Simulation summary

Crystal  Symmetry  Case  Theory  Remark  Result
MgHgS2  Pmc21  -  DFT-PBEsol  -  K_0 58 GPa
monoclinic Cu4Cd2SiGeS8  Pm  -  r2SCAN+rVV10  -  formation energy -0.64 eV atom⁻¹
monoclinic CsRbBi2S4  C2  shear strain of +1.2% between the [100] and [010] directions  DFT-PBEsol  without LO-TO splitting  highest Γ-point phonon frequency 297 1/cm
tetragonal CsKRb2Mg4P4  I4mm  under biaxial strain of +2% in the (100) plane  PBE0  -  calculated electronic band gap 2.70 eV
trigonal HfZrS2Te2  P-3m1  under biaxial strain of +0.5% in the (0001) plane  rVV10  -  DOS near E_F (about ±0.2 eV) 0.343 states/eV per atom; strain energy 0.496 meV per atom; mean biaxial stress (tension positive) 0.581 GPa
Fr2PbCl4  I4/mmm  -  r2SCAN+SOC  -  calculated electronic band gap 2.08 eV
Hf2Ti2O  P4/mmm  -  MACE-MPA-0 (machine-learned potential)  -  average volume per atom 16.1 Å³ per atom
cubic AgCr4NiS8  F-43m  -  DFT (r2SCAN)  doubtful  stiffness matrix element C44 41.60 GPa; max. atomic spin moment m_s 2.809 Bohr magnetons; polycrystalline Poisson's ratio ν (Hill average) 0.330; longitudinal sound velocity v_l (polycrystalline) 5.697 km s⁻¹; transverse elastic wave velocity in the polycrystal 2.869 km s⁻¹; Debye temperature from elastic constants 366.9 K
Ca4SOF4  C2/m  -  DFT-PBEsol  -  modulus of rigidity (Hill average) 39.96 GPa; Hill Young's modulus E_H 102.5 GPa; polycrystalline Poisson's ratio ν (Hill average) 0.283; longitudinal sound velocity v_l (polycrystalline) 6.528 km s⁻¹; transverse elastic wave velocity in the polycrystal 3.593 km s⁻¹
cubic WNi4Cu  F-43m  -  MACE-MPA-0 (machine-learned potential)  -  longitudinal sound velocity v_l (polycrystalline) 5.966 km s⁻¹; transverse elastic wave velocity in the polycrystal 3.094 km s⁻¹; Debye temperature from elastic constants 453.8 K
tetragonal YTiCu  P4/nmm  -  r2SCAN+D3(BJ)  -  formation energy -0.08 eV atom⁻¹
tetragonal MgCu4P2  P42/mnm  under biaxial strain of -2.4% in the (001) plane  DFT (r2SCAN)  -  DOS near E_F (about ±0.4 eV) 0.129 states/eV per atom; strain energy 8.877 meV per atom; mean biaxial stress (tension positive) -4.705 GPa
tetragonal SrPtGe3  I4mm  +3.6% axial strain in the [001] direction  r2SCAN+SOC  -  DOS near E_F (about ±0.2 eV) 0.288 states/eV per atom; strain energy 7.379 meV per atom; stress along the uniaxial loading direction (positive for tension) 3.367 GPa
hexagonal NbTe2  P63/mmc  -  r2SCAN+D3(BJ)  -  DOS near E_F (about ±0.4 eV) 0.632 states/eV per atom
BaSrGe  F-43m  -  MS2  -  formation energy -0.49 eV atom⁻¹
antiperovskite Ca3SnO  Pm-3m  -4.5% uniaxial strain along [111]  hybrid DFT (HSE06)  -  calculated minimum direct energy gap 0.335 eV; strain energy 19.36 meV per atom; stress along the uniaxial loading direction (positive for tension) -6.260 GPa